Simulation summary

compound & symmetry & system & method & remark & result \\
\hline
VPBr & P63mc & Cl substituting for Br, 1 in 8 & PBE+D3(BJ) & - & net spin moment of the cell 3.602 μB; largest spin moment on one atom 0.335 μB \\
ordered Hf$_{0.5}$Zr$_{0.5}$O$_{2}$ & P$\bar{4}$m2 & neutral $\mathrm{V_{Hf}}$, 24-atom cell & PBEsol & - & net spin moment of the cell 4 μB; largest spin moment on one atom 0.554 μB \\
ordered In$_{0.5}$Sc$_{0.5}$N & Cm & neutral $\mathrm{V_{N}}$ (site 3 of 6), 36-atom cell & r2SCAN & - & net spin moment of the cell 1 μB; largest spin moment on one atom 0.073 μB \\
SiGe11 & P3m1 & Tl substituting for Si, 1 in 4 & PBEsol & doubtful & net spin moment of the cell 0.000 μB; largest spin moment on one atom 0.000 μB \\
ordered Ga$_{0.75}$Al$_{0.25}$P & P3m1 & $\mathrm{Si_{Ga}}$ (site 2 of 3), 8.33% Si & HSE06 & doubtful & net spin moment of the cell 0.500 μB; largest spin moment on one atom 0.028 μB \\
Ga$_{5}$AlP$_{4}$As$_{2}$ & P3m1 & neutral $\mathrm{V_{Ga}}$ (site 2 of 5), 36-atom cell & r2SCAN & doubtful & net spin moment of the cell 0.995 μB \\
ScBiAl$_{2}$O$_{6}$ & R3 & $\mathrm{Sn_{Bi}}$, 1 in 4 & PBE & - & net spin moment of the cell 0.998 μB; largest spin moment on one atom 0.340 μB \\
ordered Ge$_{1.5}$Sn$_{1.5}$N$_{4}$ & C2 & neutral $\mathrm{V_{N}}$ (site 2 of 4), 28-atom cell & PBEsol & doubtful & net spin moment of the cell 0.435 μB; largest spin moment on one atom 0.048 μB \\
willemite-II trisilicon tetranitride & - & neutral $\mathrm{V_{Si}}$, 28-atom cell & rSCAN & - & net spin moment of the cell 4 μB; largest spin moment on one atom 0.268 μB \\
SnWS$_{3}$Se & P3m1 & $\mathrm{Br_{Se}}$, 1 in 4 & LDA & doubtful & net spin moment of the cell 0.115 μB; largest spin moment on one atom 0.031 μB \\
Ga$_{6}$N$_{5}$P & Cm & neutral $\mathrm{V_{Ga}}$ (site 2 of 6), 24-atom cell & r2SCAN & doubtful: the moment doesn't fit the electron count, so bands are partly filled on this k-mesh & net spin moment of the cell 2.123 μB; largest spin moment on one atom 0.527 μB \\
InAlO$_{3}$ & P6$_{3}$/mmc & neutral $\mathrm{V_{Al}}$, 30-atom cell & RPBE & - & net spin moment of the cell 3 μB; largest spin moment on one atom 0.562 μB \\
ordered In$_{0.5}$GaAl$_{0.5}$O$_{3}$ & R3 & $\mathrm{Pb_{In}}$, 1 in 4 & PBEsol & - & net spin moment of the cell 0.925 μB; largest spin moment on one atom 0.225 μB \\
Ge9Si & Cm & neutral Ge vacancy (site 6 of 9), 30-atom cell & optB88-vdW & doubtful & net spin moment of the cell 0.218 μB; largest spin moment on one atom 0.024 μB \\
SrMg$_{2}$FeH$_{8}$ & P$\bar{3}$m1 & neutral $\mathrm{Li_{i}}$, 36-atom cell & SCAN & doubtful: the moment doesn't fit the electron count, so bands are partly filled on this k-mesh & net spin moment of the cell 0.702 μB; largest spin moment on one atom 0.180 μB \\
SnGe3 & P63mc & neutral Ge vacancy (next to 3 Ge and 1 Sn), 32-atom cell & PBEsol & doubtful & net spin moment of the cell 0.105 μB; largest spin moment on one atom 0.003 μB \\